{"compound": "Sr2AlNbO6", "space_group": "I4/m", "method": "DSH+SOC", "calculated band-gap energy [eV]": 5.79}
{"compound": "orthorhombic Pb3S2Se", "space_group": "Cmcm", "method": "HSE06", "calculated band-gap energy [eV]": 1.56}
{"compound": "orthorhombic TaTiSi4", "space_group": "Amm2", "system": "keeping the ZrTiSi4 lattice", "method": "HSE06", "calculated band-gap energy [eV]": 0.00}
{"compound": "tetragonal CaZn2In", "space_group": "P4/mmm", "system": "keeping the CaAu2In lattice", "method": "HSE06", "calculated band-gap energy [eV]": 0.00}